DFT results

| compound | symmetry | case | functional | remark | result |
|---|---|---|---|---|---|
| elementary step MoO(OH)* + H* → MoO* + H2O* on Mo(111) | - | - | rev-vdW-DF2 | this method missed its lab check; the saddle is only one stage's, and another may be higher; DFT didn't follow the whole path | activation energy relative to the separately adsorbed reactants 1.94 eV |
| [Co(N2H4)(H2O)5]²⁺ dissolved in water | - | octahedral, quartet, ligand bound by 1 amine N; ligand, in any protonation state: hydrazine | B3LYP-D4/C-PCM with no outer waters | - | Co–N(amine) bond length 2.148 angstrom; r_min(Co–O_water) 2.125 angstrom; longest Co–OH2 bond length 2.142 angstrom |
| amorphous gallium-zinc oxide (5:1 Ga:Zn) | - | Ga atom (with a share of the trapped electrons; neighbours O at 1.88, 1.93 and 1.94 Å; nearest metal Ga at 2.47 Å; 2.36 Å from the defect) at interstitial H (charge -1; as a hydroxyl; nearest metals Ga at 2.4 Å, Ga at 2.4 Å, Zn at 2.9 Å, Ga at 2.9 Å and Ga at 3.3 Å) | HSE06 ΔSCF on r²SCAN geometries | not checked against measurements; a learned potential made the glass; metals trap two of the electrons, and in HSE06 such forms are almost never as stable as charge +1; without the cell's charged background, about 0.2 eV higher per unit of positive charge | EB(Ga 2p) − ⟨EB(Ga 2p, defect-free film)⟩ -0.28 eV |
| amorphous In-Ga oxide (In:Ga = 1:5) | - | O vacancy (charge +1; the missing O was bonded to 1 In and 2 Ga; nearest metals Ga at 1.8 Å, In at 2.0 Å, Ga at 2.5 Å, Ga at 3.4 Å and Ga at 3.5 Å) | LAK on r²SCAN geometries | not checked against measurements; a learned potential made the glass | second-moment width √M2 of the full In, Ga and H ESR hyperfine envelope 387.5 mT; residual In, Ga and H hyperfine-induced ESR width without the dominant nucleus (SD of the full spectrum about its centre) 22.8 mT; spin delocalization (participation ratio, fraction of the ~180-atom cell) 0.040 |
| Zn(C2H5)F adsorbed on W(110) | - | - | RPBE//rev-vdW-DF2 | the same calculation in rev-vdW-DF2 missed its lab check; an adsorbate has partly split | adsorption energy E_ads (negative = bound) -1.36 eV; E_form using solid Zn and CH4, HF and H2 gases as references 0.30 eV |
| pentatitanium trisilicide | #193 | Ti_Si–V_Si defect complex | r2SCAN meta-GGA | not checked against measurements; uses lower magnetic states in which it wasn't relaxed | activation volume of migration along the c axis 2.3 Å3; Vineyard prefactor of the jump rate, c-axis hop 62 THz; modulus of the saddle-point imaginary phonon frequency for c-axis migration 4.8 THz |
| WSi2 | I4/mmm | B trapped at a vacancy of W | PBEsol on rescaled r²SCAN geometries | not checked against measurements | log₁₀ cv for 50% B trapping at 100 °C (cv in vacancies per host atom) -11.8; log₁₀ cv for 50% B trapping at 400 °C (cv in vacancies per host atom) -7.0; log₁₀ cv for 50% B trapping at 800 °C (cv in vacancies per host atom) -4.8 |
| SiOC(CH3)(CHC(CH3)(O)) adsorbed on Si-terminated MnP-type RhSi(011) (axes b < a < c) | - | - | rev-vdW-DF2 | this method missed its lab check | E_f (vs. CH4(g), H2O(g), SiH4(g), H2(g)) 2.94 eV |
| AlN(10-10) fully covered with Al–NH2 and N–H groups (one adsorbate per top-layer Al or N) | - | band of the wag of NH2 bonded to Al and Hf (mixed with the twist of NH2 bonded to Al and Hf; 2 modes per cell) at the reacting site after the step N-H* + Hf(NEtMe)4 → N-Hf(NEtMe)3* + HNEtMe, 0.9 nm² supercell | rev-vdW-DF2 | the product may have lower forms | intensity-weighted mean harmonic frequency 847 cm⁻¹ |
| zinc-blende GaAs | F-43m | B on Ga's site next to a vacancy of As, in its lowest form at each charge | HSE06 hybrid DFT | - | P_min (q = +3, EF at VBM), lowest principal value of the elastic dipole tensor Pij (P > 0 for expansion) 1.4 eV; middle principal elastic dipole moment at charge +3, Fermi level at VBM (sign convention: positive expands the crystal) 1.4 eV; most positive principal value of the elastic dipole tensor for charge state +3, Fermi level pinned at the VBM (positive for an expansive defect) 8.3 eV |
| bond scission in SiI2N(CH3)2* yielding SiIN(CH3)2* + I* on hexagonal MoSi2(10-11) terminated by Si atoms | - | - | harmonic transition-state theory on r²SCAN+rVV10//rev-vdW-DF2 | the same calculation in rev-vdW-DF2 missed its lab check on barriers | base-10 logarithm of the forward reaction rate constant in s⁻¹ at 200 °C 12.3; base-10 logarithm of the forward reaction rate constant in s⁻¹ at 300 °C 12.3; base-10 logarithm of the forward reaction rate constant in s⁻¹ at 400 °C 12.3 |
| interstitial O at the asymmetric 86° grain boundary (8 -9 1 5)/(4 -3 -1 -15) in hcp Ru | - | site ranked 1 of 143 from the most stable by a learned potential, 0.97 solute atoms per nm² | RPBE | not checked against measurements | binding energy relative to the solute's most stable bulk Ru site, negative when bound -1.96 eV |
| rutile SnO2 | P42/mnm | vacancy of Sn, charge -1, spin 1/2, about C1 symmetry, nucleus: O with 3 Sn at 2.05 to 2.09 Å, 2.57 Å from the atom with the most spin | r²SCAN on HSE06 geometries | the state is in doubt; in a test radical the isotropic part was over 25% off the all-electron value | isotropic hyperfine parameter a for ¹⁷O -13.0 MHz; oxygen-17 anisotropic hyperfine constant b, defined by A∥ = a + 2b -7.49 MHz |
| a-Al2O3 slab with 7.2 surface OH per nm² | - | tetrakis(dimethylamido)molybdenum adsorbed on a full inhibitor layer of aniline (bound by aniline + OH* → C6H6N* + H2O; 4.5 per nm²), less one molecule per cell,, 1.11 nm² supercell, gas pressure 10 Pa | transition-state theory on rev-vdW-DF2//r²SCAN+rVV10 | not checked against measurements; one patch of a glass that a learned potential made; the slab has a lower form; with estimated vibrations | log10 of the equilibrium fractional coverage of the molecular (non-dissociated) precursor state at 250 °C, ignoring its reactions -9.7 |
| wurtzite-type GaN with boron substituted on 8.33% of the cation sites | - | (0001) film, equibiaxial strain +2%, one SQS realization (Ga44B4N48), single polarization domain | DFT-LDA | the same calculation in r2SCAN+rVV10 missed its lab check | clamped-film piezoelectric coefficient d33,f along the film normal 2.52 pm/V |
| gas-phase dissociative electron attachment e⁻ + HiPr-amd → CH3CHNC(CH3)NHCH(CH3)2⁻ + CH3 | - | parent molecule: N,N'-diisopropylacetamidine | ωB97M-V//ωB97X-D3(BJ) | not checked against measurements | thermodynamic threshold energy at 0 K 3.18 eV |
| P21/c ZrO2 with 3.12% of the cations replaced by Ca, charge-balanced by O vacancies at 1.56% site concentration | - | polar-phase (001) in-plane lattice, ε∥ = +3%, this phase in its lowest-energy epitaxial orientation, single quasirandom Zr31CaO63 supercell | r2SCAN meta-GGA | not checked against measurements | ⟨ε^S⟩, static relative permittivity 20.4; static permittivity normal to the film at fixed strain, with its long axis in the film's plane and its twofold axis in the film's plane 22.2; average high-frequency dielectric constant ε∞ 4.77; lowest principal clamped static permittivity ε^S 17.5; intermediate principal component of the static permittivity tensor (clamped) 21.6; largest principal low-frequency dielectric constant, clamped (fixed strain) 22.2 |
| reaction Rh(MeCp)(chd)* → Rh(cyclo[CH2CHCHCHCHCH])(MeCp)* + H* on Rh(211) | - | chd: 1,3-cyclohexadiene | optB88-vdW//rev-vdW-DF2 | this method puts whole depositions too far uphill; a bond is so stretched that an adsorbate may be little more than its pieces | ΔE of reaction with adsorbates at infinite separation -2.05 eV |
| reaction 1/2 Rh(s) + H2O2(g) → 1/2 RhO2(s) + H2O(g) | - | - | rev-vdW-DF2 | not checked against measurements | reaction energy without zero-point or thermal corrections -2.43 eV; thermodynamic driving force as ΔG of reaction at 200 °C, each gas at 1 bar -2.30 eV; thermodynamic driving force as ΔG of reaction at 300 °C, each gas at 1 bar -2.27 eV; thermodynamic driving force as ΔG of reaction at 400 °C, each gas at 1 bar -2.24 eV |
| clean Cu(100) | - | ordered monolayer of the phosphonic acid C12H11O3P (R-PO(OH)2 → RPO3H* + ½ H2, R = biphenyl-4-yl), surface density 4.51 molecules per nm², 2 in each cell | rev-vdW-DF2 | this kind of calculation missed its lab check; such changes were mostly too negative | work function difference (coated minus uncoated) -1.77 eV |
| wurtzite-type AlN with indium on 16.7% of the cation sites, segregated to every second (0001) plane | - | mechanically free, Al40In8N48 cell, lowest of the unconstrained pathways found for reversing the polarization of 48 formula units | r²SCAN+rVV10 | - | VTS per cation 22.76 Å3; c/a ratio at the transition state 1.635; calculated electronic band gap (at the transition state) 2.9 eV |
| zinc monoxide | - | V_Zn-N_O pair, charge -2, spin 1/2, about Cs symmetry, nucleus: O with 4 Zn at 1.95 to 1.99 Å, 3.26 Å from the atom with the most spin, mean of 2 alike | r²SCAN on HSE06 geometries | in a test radical the isotropic part was over 25% off the all-electron value | isotropic hyperfine parameter a for ¹⁷O 2.64 MHz; oxygen-17 anisotropic hyperfine constant b, defined by A∥ = a + 2b -0.17 MHz |
| N vacancy with added 2 H near the interface of Si3N4 on Si(001) | - | Si side of interface 1, d = 0.1 Å | HSE06 hybrid DFT | one site in one model; not checked against measurements | reaction energy ΔE for passivation with a reservoir of H2 molecules (Fermi level in the middle of the silicon band gap, negative when exothermic) -1.57 eV |
| amorphous 2:3:1 indium-gallium-zinc oxide | - | O atom (bonded to 1 In and 2 Ga; 3.00 Å from the defect) at an O vacancy (charge +2; the missing O was bonded to 1 In, 1 Ga and 1 Zn; nearest metals In at 2.8 Å, Zn at 2.9 Å, Ga at 3.1 Å, In at 3.3 Å and Ga at 3.5 Å) | LAK on r²SCAN geometries | such values missed their lab check; a learned potential made the glass; includes a lasting rearrangement of the glass | C_Q (e²qQ/h) of ¹⁷O 6.05 MHz |